Computed values

B₂NP (110) [Pmc2₁, orthorhombic], 12.5 Å film; r2SCAN; theoretical min. direct gap 1.560 eV
CaPd₂Au₄ [I4/mmm, tetragonal], Cd dopant on a Pd site (Cd_Pd), 1 in 8; OFR2 (remark: doubtful: it includes the strain energy of another functional's geometry); substitution energy E_sub -0.41 eV
Ti6PdSn [Pm-3], Zr substituting for Ti, 1 in 24; r2SCAN; near-Fermi-level density of states (DOS, window half-width ≈ 0.4 eV) 1.114 states/eV per atom
FeCoPd₄Ni₅ [Cm, monoclinic]; HSE06 (remark: doubtful: the cells may be in different spin or electronic states, so their differences needn't come from the stated change); volume 13.2 Å³/atom
BaZrNb₂O₈ (101̄0) [P3̄m1, trigonal], 5.1 Å film; WC (remark: doubtful: it includes the strain energy of another functional's geometry); surface energy per unit area 1.65 J/m2
BaAg₄As₂ (001) [P4₂/mnm, tetragonal], 8.6 Å film; vdW-DF2; work function 3.86 eV
CsRbO₂Cl (010) [Cm, monoclinic], 4.9 Å film; r2SCAN (remark: doubtful: the reference from which the result counts may be unsound); surface energy per unit area 0.19 J/m2
Sr3Rh7Cu2 [C2/m]; PBEsol; near-Fermi-level density of states (DOS, window half-width ≈ 0.4 eV) 1.145 states/eV per atom